Crystal & Space group & Method & ΔE (α-NaFeO2 type − this phase) [meV per atom] \\
\hline
tetragonal CuHgTe2 & I-42d & r2SCAN+rVV10 & 75 \\